Simulation summary

a mean-field microkinetic model on r²SCAN+rVV10//rev-vdW-DF2 (worse than guessing on published processes) gives Cu(P(CH₃)₃)(acac)/H₂ thermal ALD of Cu on Cu(111) (doses: 10 Pa for 2 s then 100 Pa for 10 s, with 5 s purges, acac: acetylacetonate) (remark: this model missed its lab check; the model has no sink for the precursor's carbon, so any that stays limits growth; unlimited, CVD-like growth from an endless supply of gas, with solid C favoured) a net Cu growth per cycle (200 °C) of 60000 atoms/nm², a net Cu growth per cycle (300 °C) of 5800 atoms/nm² and a net Cu growth per cycle (400 °C) of 70 atoms/nm².